Calculated properties

## PtPd2Zn6 [C2/m, no. 12]
vdW-DF-C09 results
density of states within about 0.2 eV of the Fermi level: 0.248 states/eV per atom

## La2AlSi [Amm2, no. 38]
r²SCAN results
density of states within about 0.2 eV of the Fermi level: 0.712 states/eV per atom

## Sn5SiC4 [R3m], at 4 GPa
r²SCAN+rVV10 results
remark: doubtful: the k-mesh, or the interpolation on it, may be too coarse
density of states within about 0.2 eV of the Fermi level: 0.344 states/eV per atom

## V4GaGe [P4/mmm, no. 123]
LDA results
density of states within about 0.2 eV of the Fermi level: 0.741 states/eV per atom

## SnGe [C2/m], -0.8% biaxial strain in the (001) plane
vdW-DF2 results
density of states within about 0.2 eV of the Fermi level: 0.036 states/eV per atom

## Ir3Te4 [R-3m, no. 166], biaxial ε∥ = +0.8%, (11-20) plane
BLYP results
density of states within about 0.2 eV of the Fermi level: 0.959 states/eV per atom

## TaPt2Al5 [I4/mmm, no. 139]
LDA (VWN) results
density of states within about 0.2 eV of the Fermi level: 0.310 states/eV per atom

## Sn2Hg2SeTe3 [Cmmm, no. 65]
r²SCAN results
density of states within about 0.2 eV of the Fermi level: 0.313 states/eV per atom

## TaRhCo4 [F-43m, no. 216]
optB88-vdW results
density of states within about 0.2 eV of the Fermi level: 1.669 states/eV per atom
spin polarisation near the Fermi level: -63.66 %
largest spin moment on one atom: 1.314 μB

## 2H-VS2 [P63/mmc], +1.2% shear strain between [1-100] and [0001]
rev-vdW-DF2 results
density of states within about 0.2 eV of the Fermi level: 0.562 states/eV per atom
spin polarisation near the Fermi level: -34.79 %
largest spin moment on one atom: 0.701 μB
energy relative to the unstrained cell: 0.085 meV/atom
shear stress: 0.130 GPa

## SnGeAs2 [I-42d, no. 122]
OFR2 results
density of states within about 0.2 eV of the Fermi level: 0.285 states/eV per atom

## Cd4Bi2O [I4/mmm, no. 139]
mBEEF results
density of states within about 0.2 eV of the Fermi level: 0.284 states/eV per atom

## CrMn2 [Fd-3m, no. 227]
LDA results
density of states within about 0.2 eV of the Fermi level: 1.438 states/eV per atom

## Ni2Ge3 [C2/c, no. 15]
LAK results
density of states within about 0.2 eV of the Fermi level: 0.338 states/eV per atom

## BaAgCl6 [R-3m]
HSE06 results
density of states within about 0.2 eV of the Fermi level: 0.218 states/eV per atom

## Mn4Cu3Al [Immm, no. 71]
mBEEF results
density of states within about 0.2 eV of the Fermi level: 0.653 states/eV per atom

## B19 TiPd, uniaxial [001] strain of +1%
LDA (VWN) results
density of states within about 0.2 eV of the Fermi level: 1.179 states/eV per atom
mean Fermi velocity: 2.920 10⁵ m/s

## MnPd3 [P6_3/mmc, no. 194]
HSE06 results
density of states within about 0.2 eV of the Fermi level: 0.518 states/eV per atom
elastic constant C11: 156.0 GPa
elastic constant C12: 177.8 GPa
elastic constant C13: 103.0 GPa
elastic constant C33: 233.1 GPa
elastic constant C44: 35.18 GPa

## MgPt4PdSb [P4/mmm, no. 123], biaxial ε∥ = -0.75%, (001) plane
rev-vdW-DF2 results
density of states within about 0.2 eV of the Fermi level: 0.367 states/eV per atom

## RuCo6Ag3 [P3m1], +1.2% uniaxial strain along [1-100]
GGA-PBEsol results
density of states within about 0.2 eV of the Fermi level: 0.785 states/eV per atom
spin polarisation near the Fermi level: -34.79 %
largest spin moment on one atom: 1.765 μB
energy relative to the unstrained cell: 1.365 meV/atom
uniaxial stress, positive in tension: 2.822 GPa

## RuCo3Ge3Si [R3, no. 146]
GGA-PBEsol results
density of states within about 0.2 eV of the Fermi level: 0.632 states/eV per atom
spin polarisation near the Fermi level: -44.23 %
largest spin moment on one atom: 0.291 μB

## Mo4Ge3Sn [Amm2], at 1 GPa
LDA results
density of states within about 0.2 eV of the Fermi level: 0.795 states/eV per atom

## Sc4AuAg2In [R-3m]
r²SCAN results
density of states within about 0.2 eV of the Fermi level: 0.720 states/eV per atom
shear modulus (Hill average): 34.93 GPa
Young's modulus (Hill average): 92.94 GPa
elastic constant C11: 148.9 GPa
elastic constant C12: 72.07 GPa
elastic constant C13: 52.56 GPa

## YCuSi [P4/nmm, no. 129]
HSE06 results
density of states within about 0.2 eV of the Fermi level: 0.245 states/eV per atom